First-principles data

1. orthorhombic ordered NaSi0.75Ge0.25 (space group No. 25), biaxial ε_∥ = +0.5%, (010) plane: PET-OMAD-S (machine-learned potential) energy relative to the unstrained cell 0.293 meV/atom, mean in-plane stress, positive in tension 0.398 GPa
2. monoclinic Y4Ga5Ge (space group No. 12): DFT (PBEsol) density of states within about 0.2 eV of the Fermi level 0.766 states/eV per atom